Calculated properties

1. iron silicide Fe2Si3 (P-3m1, No. 164): GGA-PBEsol atomic volume 11.6 Å³/atom
2. lanthanum tin oxide La6Sn3O2 (I4/mmm, No. 139), (001) face: r²SCAN workfunction 2.79 eV
3. intermetallic HfCu (P4/nmm, No. 129), without spin polarization: r2SCAN+rVV10 formation energy from the elements -0.15 eV per atom
4. strontium molybdenum nitride Sr3MoN4 (Pbca, No. 61): HSE calculated smallest valence-to-conduction band separation at the same k-point 3.26 eV